Formula & System & Functional & Remark & Result \\
\hline
first transition state in the aqueous cleavage of the Si-O bond of Si(OH)3-OAs(OH)2 (a cluster model of arsenic-doped oxide) by H2PO4⁻ & 3 further explicit waters, etchant at 1 mol/L, associative path; at this point: Si-O forms & B3LYP-D4/C-PCM & - & Si-O distance (bond to the leaving group) 1.669 Å; magnitude of the imaginary frequency 90 cm-1; Si-O distance (forming bond) 2.088 Å; angle between the forming bond and the bond to the leaving group 84 degrees \\
second transition state in Si-O bond breaking of Si(OH)F$_2$-OSiH$_3$ (a SiO$_2$ cluster) by H$_3$O⁺-driven acid hydrolysis in water & 4 further explicit waters, etchant at 1 mol/L, associative path; at this point: H transfer & B3LYP-D4/C-PCM & - & Si-O distance (bond to the leaving group) 1.645 Å; magnitude of the imaginary frequency 296 cm-1 \\
first transition state in the aqueous cleavage of the Si-O bond of Si(NH2)3-OSiH3 (a cluster model of silicon oxynitride) by H2F3⁻ & 3 further explicit waters, etchant at 1 mol/L, associative path; at this point: Si-F forms and H transfer & B3LYP-D4/C-PCM & - & Si-O distance (bond to the leaving group) 1.631 Å; magnitude of the imaginary frequency 42 cm-1; Si-F distance (forming bond) 2.684 Å; angle between the forming bond and the bond to the leaving group 173 degrees \\
intermediate in the aqueous cleavage of the Si-O bond of Si(OSiH3)2(CH3)-OSiH3 (a cluster model of a low-k organosilicate) by water (helped by acetic acid) & 3 further explicit waters, etchant at 1 mol/L, associative path; at this point: adduct & B3LYP-D4/C-PCM & - & Si-O distance (bond to the leaving group) 1.731 Å \\
the intermediate in the aqueous cleavage of the Si-O bond of Si(CH2CH2CF3)(OH)2-OSiH3 (a cluster model of a low-k film or a silane's monolayer) by OH⁻ & 3 further explicit waters, etchant at 1 mol/L, associative path; at this point: adduct & B3LYP-D4/C-PCM & - & Si-O distance (bond to the leaving group) 1.824 Å \\
the fourth transition state in the aqueous cleavage of the Si-O bond of Si(NH2)(OH)2-OSiH3 (a cluster model of silicon oxynitride) by HO2⁻ (keeping its O-O bond) & 3 further explicit waters, etchant at 1 mol/L, associative path; at this point: Si-O breaks & B3LYP-D4/C-PCM & - & Si-O distance (bond to the leaving group) 2.517 Å; magnitude of the imaginary frequency 115 cm-1 \\
the first intermediate in the aqueous cleavage of the Si-O bond of SiF3-OSiF3 (a cluster model of SiO2) by H3PO4 & 3 further explicit waters, etchant at 1 mol/L, associative path; at this point: adduct & B3LYP-D4/C-PCM & - & Si-O distance (bond to the leaving group) 1.669 Å \\
TS for the homogeneous vapor-phase exchange of ligands that converts Hf(CH$_3$O)$_4$ and SiH$_2$Cl$_2$ into Hf(CH$_3$O)$_3$Cl and SiH$_2$ClOCH$_3$ & step 2 of 2 on the singlet surface & ωB97X-D3(BJ) & - & Si-O distance (bond that the reaction forms) 1.81 Å; Si-O Mayer bond order (bond that the reaction forms) 0.69 \\
second transition state in the aqueous cleavage of the Si-O bond of Si-OH at a corner of the cube Si8O12, whose other corners bear H (a cluster model of SiO2) by water (helped by H3PO4) & 3 further explicit waters, etchant at 1 mol/L, associative path; at this point: Si-O breaks & B3LYP-D4/C-PCM & - & Si-O distance (bond to the leaving group) 2.289 Å; magnitude of the imaginary frequency 121 cm-1 \\
second transition state in Si-O bond breaking of Si(OH)$_2$F-OSi(OH)$_3$ (a SiO$_2$ cluster) by H$_3$O⁺-driven acid hydrolysis in water & 4 further explicit waters, etchant at 1 mol/L, associative path; at this point: H transfer & B3LYP-D4/C-PCM & - & Si-O distance (bond to the leaving group) 1.704 Å; magnitude of the imaginary frequency 169 cm-1 \\
TS3 structure on the Si–O cleavage pathway of Si(OH)$_3$-OSi(OSiH$_3$)$_3$ (a molecular model of SiO$_2$) reacting with H$_3$PO$_4$ in water & 3 further explicit waters, etchant at 1 mol/L, associative path; at this point: Si-O breaks & B3LYP-D4/C-PCM & - & Si-O distance (bond to the leaving group) 2.395 Å; magnitude of the imaginary frequency 76 cm-1 \\
transition state 2 of the aqueous-phase Si(OSiH$_3$)(OH)$_2$-OSiH$_3$ + H$_3$PO$_4$ reaction (Si–O scission, cluster model of SiO$_2$) & 1 further explicit water, etchant at 1 mol/L, associative path; at this point: H transfer & B3LYP-D4/C-PCM & - & Si-O distance (bond to the leaving group) 1.846 Å; magnitude of the imaginary frequency 403 cm-1 \\
the transition state of the gas-phase ligand exchange Rh(hfac)(CO)2 + SiH(CH3)3 → RhH(CO)2 + Si(CH3)3(OC(CF3)(CHC(CF3)(O))) & singlet path; hfac: hexafluoroacetylacetonate & ωB97X-D3(BJ) & - & Si-O distance (forming bond) 2.12 Å; Si-O Mayer bond order (forming bond) 0.40 \\
first intermediate in the aqueous cleavage of the Si-O bond of Si(NH2)3-OSiH3 (a cluster model of silicon oxynitride) by water (helped by NH3) & 3 further explicit waters, etchant at 1 mol/L, associative path; at this point: adduct & B3LYP-D4/C-PCM & - & Si-O distance (bond to the leaving group) 1.788 Å \\
second transition state in the aqueous cleavage of the Si-O bond of Si(OH)3-OHf(OH)3 (a cluster model of a silicate of Hf) by water (helped by H3PO4) & 3 further explicit waters, etchant at 1 mol/L, associative path; at this point: Si-O breaks & B3LYP-D4/C-PCM & - & Si-O distance (bond to the leaving group) 2.309 Å; magnitude of the imaginary frequency 152 cm-1 \\
fourth transition state in the aqueous cleavage of the Si-O bond of Si(OH)$_2$F-OSiH$_3$ (a cluster model of SiO$_2$) by water & 6 further explicit waters, in pure water, associative path; at this point: Si-O breaks & B3LYP-D4/C-PCM & - & Si-O distance (bond to the leaving group) 2.187 Å; magnitude of the imaginary frequency 108 cm-1 \\
transition state 2 of the aqueous-phase Si(OH)$_3$-OSi(OH)$_3$ + HF reaction (Si–O scission, cluster model of SiO$_2$) & 6 further explicit waters, etchant at 1 mol/L, associative path; at this point: H transfer & B3LYP-D4/C-PCM & - & Si-O distance (bond to the leaving group) 1.864 Å; magnitude of the imaginary frequency 545 cm-1 \\
intermediate in the aqueous cleavage of the Si-O bond of Si(OH)2-O in the ring Si(OH)2O(SiH2O)2 (a cluster model of strained SiO2) by two HF & 3 further explicit waters, etchant at 1 mol/L, its parts already together, associative path; at this point: adduct & B3LYP-D4/C-PCM & - & Si-O distance (bond to the leaving group) 1.790 Å; Si-F distance (new bond) 1.731 Å; angle between the new bond and the bond to the leaving group 176 degrees \\
second transition state in the aqueous cleavage of the Si-O bond of Si(OH)3-OTi(OH)3 (a cluster model of a silicate of Ti) by HF & 3 further explicit waters, etchant at 1 mol/L, associative path; at this point: Si-O breaks & B3LYP-D4/C-PCM & - & Si-O distance (bond to the leaving group) 2.170 Å; magnitude of the imaginary frequency 162 cm-1 \\
the second transition state in the aqueous cleavage of the Si-O bond of SiF3-OSiH3 (a cluster model of SiO2) by water & 2 further explicit waters, in pure water, associative path; at this point: H transfer & B3LYP-D4/C-PCM & - & Si-O distance (bond to the leaving group) 1.641 Å; magnitude of the imaginary frequency 76 cm-1 \\
the transition state of the gas-phase ligand exchange Co(acac)2 + SiH2I2 → Co(acac)I + SiH2IOC(CH3)(CHC(CH3)(O)) & quartet path, step 1 of 2; acac: acetylacetonate & ωB97X-D3(BJ) & - & Si-O distance (bond that the reaction forms) 2.35 Å; Si-O Mayer bond order (bond that the reaction forms) 0.20 \\
the fourth transition state in the aqueous cleavage of the Si-O bond of SiF3-OGa(OH)2(H2O) (a cluster model of a silicate of Ga) by HF & 3 further explicit waters, etchant at 1 mol/L, associative path; at this point: H transfer & B3LYP-D4/C-PCM & - & Si-O distance (bond to the leaving group) 1.844 Å; magnitude of the imaginary frequency 580 cm-1 \\
first intermediate in the aqueous cleavage of the Si-O bond of SiF3-OAl(OH)2(H2O) (a cluster model of a silicate of Al) by acid hydrolysis with H3O⁺ & 3 further explicit waters, etchant at 1 mol/L, associative path; at this point: adduct & B3LYP-D4/C-PCM & - & Si-O distance (bond to the leaving group) 1.615 Å \\
first transition state in the aqueous cleavage of the Si-O bond of Si(OH)3-OH by acid hydrolysis with H3O⁺ & 6 further explicit waters, etchant at 1 mol/L, associative path; at this point: Si-O forms and H transfer & B3LYP-D4/C-PCM & - & Si-O distance (bond to the leaving group) 1.732 Å; magnitude of the imaginary frequency 196 cm-1; Si-O distance (forming bond) 2.281 Å; angle between the forming bond and the bond to the leaving group 178 degrees \\
first transition state in the aqueous cleavage of the Si-O bond of SiH(CH3)2-OSiH3 (a cluster model of a silylated oxide or low-k film) by water (helped by H3PO4) & 3 further explicit waters, etchant at 1 mol/L, associative path; at this point: Si-O forms and 2 H transfers & B3LYP-D4/C-PCM & - & Si-O distance (bond to the leaving group) 1.861 Å; magnitude of the imaginary frequency 444 cm-1; Si-O distance (forming bond) 2.183 Å; angle between the forming bond and the bond to the leaving group 168 degrees \\
first transition state in the aqueous cleavage of the Si-O bond of Si(OSi(OH)3)2(OH)-OSi(OH)3 (a cluster model of SiO2) by water (helped by H3PO4) & 3 further explicit waters, etchant at 1 mol/L, associative path; at this point: Si-O forms & B3LYP-D4/C-PCM & - & Si-O distance (bond to the leaving group) 1.720 Å; magnitude of the imaginary frequency 110 cm-1; Si-O distance (forming bond) 2.253 Å; angle between the forming bond and the bond to the leaving group 178 degrees \\
the third intermediate in the aqueous cleavage of the Si-O bond of SiF3-OAl(OH)2(H2O) (a cluster model of a silicate of Al) by F⁻ & 3 further explicit waters, etchant at 1 mol/L, associative path; at this point: adduct & B3LYP-D4/C-PCM & - & Si-O distance (bond to the leaving group) 1.859 Å \\
the first transition state in the aqueous cleavage of the Si-O bond of SiF3-OAl(OH)2(H2O) (a cluster model of a silicate of Al) by water (helped by H3PO4) & 3 further explicit waters, etchant at 1 mol/L, associative path; at this point: Si-O forms and H transfer & B3LYP-D4/C-PCM & - & Si-O distance (bond to the leaving group) 1.569 Å; magnitude of the imaginary frequency 196 cm-1; Si-O distance (forming bond) 2.216 Å; angle between the forming bond and the bond to the leaving group 86 degrees \\
reactant complex of the gas-phase reaction Hf(CH3O)3Cp + SiH(OSiH3)3 → HfH(CH3O)2Cp + Si(OCH3)(OSiH3)3 & singlet; second reactant: a molecular model of a hydride; surface modeled: silica & ωB97X-D3(BJ) & - & Si-O distance (bond that the reaction forms) 1.83 Å; Si-O Mayer bond order (bond that the reaction forms) 0.67 \\
intermediate for Si-O bond breaking in SiGe wet etching by aqueous F⁻ (cluster model SiH$_2$(GeH$_3$)-OH) & 3 further explicit waters, etchant at 1 mol/L, associative path; at this point: adduct & B3LYP-D4/C-PCM & - & Si-O distance (bond to the leaving group) 1.807 Å; Si-F distance (new bond) 1.849 Å; angle between the new bond and the bond to the leaving group 175 degrees \\
the first transition state in the aqueous cleavage of the Si-O bond of Si(OH)2F-OSiH3 (a cluster model of SiO2) by HF2⁻ & no further explicit waters, etchant at 1 mol/L, associative path; at this point: Si-F forms & B3LYP-D4/C-PCM & - & Si-O distance (bond to the leaving group) 1.627 Å; magnitude of the imaginary frequency 146 cm-1; Si-F distance (forming bond) 2.299 Å; angle between the forming bond and the bond to the leaving group 82 degrees \\
fourth intermediate in the aqueous cleavage of the Si-O bond of SiF3-OAl(OH)3⁻ (a cluster model of a silicate of Al) by OH⁻ & 3 further explicit waters, etchant at 1 mol/L, associative path; at this point: adduct & B3LYP-D4/C-PCM & continuum solvation is poor at so high a charge & Si-O distance (bond to the leaving group) 1.781 Å \\